First-principles data

With r2SCAN+rVV10, we obtain for a (100)-oriented CdSc2S4 thiospinel surface (remark: may be polar) a surface energy σ of 0.93 J m⁻².
Calculations on a (10-13)-oriented In3W2Se7 surface (P-6, no. 174) with r2SCAN+rVV10 (remark: perhaps lowered by a distortion) yield a surface energy σ of 0.73 J m⁻².